Simulation summary

Within ensemble Monte Carlo (on r²SCAN's valleys corrected by HSE06), AgHg2GaS4 (space group Pmn21) (bands: hse06, direction: fastest, kelvin: 300, field: 100, length: 50) is found to have an electron peak velocity v_peak of 1.97 10⁷ cm/s, a field E at which electron v_d reaches 90% of v_max of 27 kV/cm, an electric field at peak electron drift velocity of 36 kV/cm, an electron velocity roll-off from the peak field E_p to 2E_p of 32 %, an electron drift velocity v_d at E = 100 kV/cm of 1.07 10⁷ cm/s and an ensemble-averaged electron energy at a field strength of 100 kV/cm of 1.165 eV.